Simulation summary

* InGaNAs (space group P3m1), +2% uniaxial strain along [0001]: DFT (PBE) density of states within about 0.2 eV of the Fermi energy 0.118 states/eV per atom